BaCuPSe4 in I-4, no. 82 by GGA-PBEsol => calculated band gap 0.96 eV
LiAlHf2O6 in Pmm2, no. 25, at the lattice parameters of LiAlTi2O6 by r²SCAN => calculated band gap 3.39 eV
LaAu2BiS4 in P2/m, no. 10 by r²SCAN => calculated band gap 0.00 eV
BaSrMnZn2As2O2 in I4mm, no. 107, +1% isotropic strain within the (001) plane by HSE => calculated band gap 0.00 eV
LiPt4Ni2Pd2 in Imm2, no. 44 by PBEsol+DMFT => calculated band gap 0.00 eV
C12H16Cl4N2O6Pt in P-1, no. 2, P = 4 GPa by HISS => calculated band gap 2.96 eV
Nb3Si5C8 in P3m1, no. 156, P = 4 GPa by TASK => calculated band gap 0.00 eV
lithium orthoantimonate in I4/mmm, no. 139 by r2SCAN+SOC => calculated band gap 2.45 eV
RuMo3 in P21/m, no. 11, P = 6 GPa by GGA-PBEsol => calculated band gap 0.00 eV; vs experimental value: RuMo3 (A15, Pm-3n) at ambient pressure: band gap = 0 eV (a metal, no gap)
V2MoO8 in Cmm2, no. 35 by GW (G0W0@r2SCAN) => calculated band gap 2.04 eV
Al2Sc3Ga2N7 in I4mm, no. 107 by GGA-PBEsol => calculated band gap 0.24 eV
V2MoGe2 in P4/mbm, no. 127, ε_biax = +2% in the (110) plane, all other strains zero by r2SCAN+SOC => calculated band gap 0.00 eV
NaCrSe2 in P-3m1, no. 164, P = 4.5 GPa by WC => calculated band gap 0.82 eV
Ga3AlN3P in Ima2 by AM05 => calculated band gap 0.00 eV
C2N4O4S3 in C2/c, no. 15, -3% isotropic strain within the (001) plane by HSE06+D3 => calculated band gap 2.70 eV
Ir2CoAl2 in I4/mmm, no. 139 by GGA-PBEsol => calculated band gap 0.00 eV
Ba3ZnO4 in Amm2 by DD-r2SCANH => calculated band gap 3.73 eV
Ba2PtCuSb2 in P-6m2, no. 187, -3% isotropic strain within the (0001) plane by GGA-PBEsol => calculated band gap 0.00 eV
Zn4SnTe4Se in Cm, no. 8 by HSEsol => calculated band gap 1.53 eV
Ga4AlInN6 in Cmmm, -0.8% uniaxial strain along [001] by GW (G0W0@r2SCAN) => calculated band gap 1.36 eV
In3Al5Sb7As in R3m, no. 160 by mBEEF (remark: doubtful: the gap is so narrow that the bands may be crossed or inverted) => calculated band gap 0.14 eV
RaO in P63mc by HSE => calculated band gap 2.36 eV
Sn2HgZn2Se5 in R3m by AK13 => calculated band gap 0.00 eV
Ba2CaTe3 in P-3m1 by r2SCAN0 => calculated band gap 3.09 eV